Calculated properties

When Pd_i^× in monoclinic Pd3Zn2O8 [C2/m] (relative to the pure elements, supercell of 26 atoms) is calculated with MACE-MPA-0+D3(BJ) (machine-learned potential), the formation energy is 1.34 eV.
We ran AM05 on V_As^× (site 5 of 5) in orthorhombic InGa6As5Sb2 [Imm2] (relative to the pure elements, supercell of 28 atoms) (remark: doubtful: it includes the strain energy of another functional's geometry) and found that its formation energy is 2.76 eV.
We ran MACE-MPA-0 (machine-learned potential) on Ar_i^× in hexagonal MgGdIn [P-62m] (relative to the pure elements, supercell of 27 atoms) and found that its formation energy is 0.25 eV.
We ran HSE on V_Ag^× in monoclinic Pd3AgZn [C2/m] (relative to the pure elements, supercell of 30 atoms) (remark: doubtful: it includes the strain energy of another functional's geometry) and found that its formation energy is 1.40 eV.
We ran GGA-PBEsol on In_i^× in tetragonal In3AlAs4 [P-4m2] (relative to the pure elements, supercell of 32 atoms) (remark: doubtful) and found that its formation energy is 2.80 eV.
When V_N^× (site 3 of 4) in trigonal TaMo4CN4 [P3m1] (relative to the pure elements, supercell of 40 atoms) is calculated with r2SCAN+D3(BJ), the formation energy is 1.39 eV.
We ran vdW-DF2 on V_N^× in orthorhombic In5N2PAs2 [Imm2] (relative to the pure elements, supercell of 30 atoms) (remark: doubtful: it includes the strain energy of another functional's geometry) and found that its formation energy is 0.50 eV.
When Al_W^× in tetragonal Ti2WAl [P4/mmm] (relative to the pure elements, supercell of 32 atoms) is calculated with HSE (remark: doubtful: it includes the strain energy of another functional's geometry), the formation energy is -0.77 eV.
We ran vdW-DF-C09 on V_Ag^× (3-fold site) in monoclinic Ag3PtF7 [Cm] (relative to the pure elements, supercell of 33 atoms) (remark: doubtful: it includes the strain energy of another functional's geometry) and found that its formation energy is 1.19 eV.
We ran r2SCAN+rVV10 on V_As^× (site 1 of 5) in triclinic Ga4Al2As5Sb [P1] (relative to the pure elements, supercell of 24 atoms) (remark: doubtful: it includes the strain energy of another functional's geometry) and found that its formation energy is 3.24 eV.
When Al_Zn^× in rhombohedral Zn3Al2S5Se [R3] (relative to the pure elements, supercell of 33 atoms) is calculated with r²SCAN, the formation energy is 1.52 eV.
We ran HSE on V_Ni^× in cubic NiAl7 [Fm-3m] (supercell size: 64 atoms, chemical potential limit: Al-rich) (remark: doubtful: it includes the strain energy of another functional's geometry) and found that its formation energy is 0.60 eV.